The (010) surface of Ba2CN2I2 in C2/m (4.7 Å film) was studied in r2SCAN meta-GGA, where its electron affinity equals 1.63 eV.
A two-dimensional (2D) nanosheet of BrINbSe$_{2}$ in P$\bar{1}$, No. 2 (4L) was studied in r2SCAN+D3(BJ), where its electron affinity equals 4.14 eV.